| compound | symmetry | system | method | strain averaged over the two transverse directions [%] |
|---|---|---|---|---|
| Ti<sub>4</sub>NbN<sub>5</sub> | #166 | -1.6% uniaxial strain along [0001] | PBEsol | 0.515 |
| BaCrSb2 | I4/mmm | -0.8% uniaxial strain along [001] | PBEsol | 0.309 |